Calculated properties

r2SCAN-L run on MoTiCAs (space group P6̄m2) finished: calculated band-gap energy = 0.00 eV
r2SCAN meta-GGA run on Pb₄SSe₂Te (space group Cmmm) finished: unit-cell parameter a = 8.785 Å, unit-cell parameter b = 12.43 Å, c lattice constant = 4.396 Å, density = 7.931 g/cm3, mean NN distance = 3.056 Å
SOGGA run on W₂Sr₃O₉ (space group R3̄m) finished: calculated band-gap energy = 2.51 eV
DFT (PBEsol) run on wurtzite-derived Zn₂PN₃, -2% (010) biaxial strain (remark: without LO-TO splitting) finished: top zone-centre optical mode = 996 cm⁻¹
r2SCAN meta-GGA run on AlIn₄AgSe₈ (space group P4̄2m) finished: lowest optical phonon frequency at Γ (imaginary shown as negative) = 33.80 cm⁻¹, orientation-averaged phonon thermal conductivity at 300 K = 1.875 W/mK, basal-plane (⊥ c) lattice thermal conductivity at T = 300 K = 2.348 W/mK, κL along the c axis at 300 K = 0.929 W/mK, orientation-averaged phonon thermal conductivity at 300 K for isotopically pure material = 1.888 W/mK
r2SCAN meta-GGA run on GaAlBAs3 (space group P3m1) finished: volume per atom = 19.8 A^3/atom
r2SCAN meta-GGA run on LiZnP (space group P63mc) finished: formation enthalpy = -0.63 eV/atom
r2SCAN meta-GGA run on SnCd₂GeAs₄ (space group I4̄) finished: density = 5.545 g/cm3, mean NN distance = 2.521 Å, unit-cell parameter a = 6.059 Å, c lattice constant = 11.68 Å, Sn–neighbour distance averaged over the 4 closest atoms = 2.623 Å, Ge–neighbour distance averaged over the 4 closest atoms = 2.448 Å
r2SCAN meta-GGA run on InTaMg₂ (space group P4/mmm) finished: (ρλ)_ab = 20.33 10⁻¹⁶ Ω m², bulk resistivity × MFP, c direction = 19.69 10⁻¹⁶ Ω m²
DFT (PBEsol) run on AgKTe (space group P6̄m2) finished: calculated minimum direct energy gap = 0.462 eV
DFT (PBEsol) run on Al₄Co₅Ge (space group P4/mmm), uniaxially strained by -0.5% along [001] (remark: without LO-TO splitting) finished: top zone-centre optical mode = 405 cm⁻¹
r2SCAN meta-GGA run on BaSrTa2O6 (space group P4/mmm), +2.4% shear strain between [001] and [110] finished: room-temperature resistivity = 10.0 μΩ·cm